Calculated properties

RbCaClBr2 (Cmcm) | DFT (PBEsol) | polycrystalline transverse sound velocity: 1.771 km/s | θ_D from elastic constants: 186.6 K
SnKSb (P6₃mc, no. 186) | DFT (PBEsol) | ΔH_f: -0.33 eV/atom
ordered NiSe₁.₅S₀.₅ (C2/m, no. 12), -0.75% (010) biaxial strain | r2SCAN+D3(BJ) | electronic DOS in a window of about ±0.4 eV centered on the Fermi energy: 0.445 states/eV per atom | E_strained − E_unstrained: 0.919 meV atom⁻¹ | average in-plane normal stress (+ tensile, − compressive): -1.023 GPa
FeSrSb₂O₆ (R3, no. 146), at the lattice parameters of CaFeSb₂O₆ | AK13 | theoretical band gap: 0.47 eV